Calculated properties

compound; space group; case; method; remark; result; experiment
EuGe2-type Ge2Sr; -; Ba replacing Sr, 1/9 substitution; PET-MAD-S 1.6 (machine-learned potential); -; energy of substitution -0.1 eV; -
O6RuSr2Zr; I4/m, tetragonal; neutral Sr vacancy, 30-atom supercell; DFT (PBEsol); -; "density of states within about 0.4 eV of the Fermi energy 0.274 states/eV per atom; spin polarization P close to the Fermi level -18.67 %; net spin magnetic moment per cell 7.699 μB; largest local magnetic moment (spin contribution) 1.299 μB"; -
TiVMnCo; P4mm; -; DFT (PBEsol); doubtful: it includes the strain energy of another functional's geometry; heat of formation -0.3 eV/atom; -
trigonal Te(0001); P3_121, trigonal; 8.0-Å-thick slab; DFT-LDA; -; WF 5.1 eV; Te (P3121): work function 4.8 eV (approximate value)